{"compound": "YGe2SbTe5", "space_group": "P3m1", "system": "at 4 GPa", "method": "rev-vdW-DF2", "volume [Å³ per atom]": 28.0}